Computed values

When monoclinic AuPd3Cr in C2/c is calculated with DFT (r2SCAN), the magnetic moment per atom is 0.00 μ_B/atom.
When tetragonal CrBa3O5 in I4/mcm is calculated with r²SCAN+U, the magnetic moment per atom is 0.00 μ_B/atom.
When trigonal Cs3SrB2O6 in P-3m1 is calculated with DFT (r2SCAN), the magnetic moment per atom is 0.08 μ_B/atom.
When trigonal Gd2GeI2 in P-3m1 is calculated with r²SCAN+rVV10, the magnetic moment per atom is 0.00 μ_B/atom.
When NaCl-type americium phosphide is calculated with DFT (r2SCAN), the magnetic moment per atom is 3.00 μ_B/atom.
When orthorhombic RuAlSr4O8 in Cmmm is calculated with DFT (r2SCAN), the magnetic moment per atom is 0.00 μ_B/atom.
When triclinic Cu2K3HP4O14 in P-1 is calculated with DFT (r2SCAN), the magnetic moment per atom is 0.00 μ_B/atom.
We ran DFT (r2SCAN) on Ba2InGe in Amm2 and found that its magnetic moment per atom is 0.14 μ_B/atom.
When tetragonal Mg7CuO8 in P4/mmm is calculated with DFT (r2SCAN), the magnetic moment per atom is 0.06 μ_B/atom.
We ran DFT (r2SCAN) on CrNi2Ir in P4/mmm and found that its magnetic moment per atom is 0.38 μ_B/atom.
We ran r²SCAN+U+rVV10 on FeF6 in C2/c and found that its magnetic moment per atom is 0.57 μ_B/atom.
We ran DFT (r2SCAN) on monoclinic Cr2La2C3 in C2/m and found that its magnetic moment per atom is 0.00 μ_B/atom.